First-principles data

When orthorhombic SnF$_3$ (Imma) is calculated with PBE, the density is 2.69 g cm⁻³, the ΔE vs. competing phases is 67 meV/atom and the cohesive energy is 4.01 eV atom⁻¹.
We ran r²SCAN on tetragonal Pr$_4$MnFe$_3$Si$_4$ (P-4m2) (remark: 4f moments left out) and found that its magnetic moment is 0.00 Bohr magnetons per atom.
We ran r²SCAN on monoclinic Lu$_2$Cu$_2$Se$_3$S (P2$_1$) and found that its average volume per atom is 19.7 Å3/atom.
We ran r²SCAN on trigonal Zr$_3$Ru$_4$SnTe$_2$ (P3m1) and found that its magnetic moment is 0.00 Bohr magnetons per atom.
When tetragonal CuGaS$_2$ (P-42c) is calculated with r²SCAN, the magnetic moment is 0.00 Bohr magnetons per atom.
We ran r2SCAN+rVV10 on TiMn5Ga3Sn (R3m) and found that its magnetic moment is 1.57 Bohr magnetons per atom.
When monoclinic CoSiSe (P2$_1$/c) is calculated with r²SCAN, the density is 6.16 g cm⁻³ and the cohesive energy is 4.28 eV atom⁻¹.
We ran HSE06 on trigonal KBe$_2$Br$_2$F$_3$ (P321) and found that its calculated lowest direct bandgap is 6.27 eV and its density is 2.46 g cm⁻³.
We ran r2SCAN, from the Fermi surface on Mn3GaAs (P4/nmm) and found that its mean plasma frequency is 2.20 eV.
When tetragonal InBr$_2$ (I4$_1$/a) is calculated with r²SCAN, the average volume per atom is 36.0 Å3/atom.
We ran PBEsol on orthorhombic LuCo$_2$B$_6$ (Immm) (compare: mixture) and found that its volume V from the PBE functional revised for solids (PBEsol) is 8.48 Å3/atom and its formation energy calculated with the PBEsol functional is -0.509 eV atom⁻¹.
When beta-PtI2 (P21/c) is calculated with r2SCAN+D4, the magnetic moment is 0.00 Bohr magnetons per atom.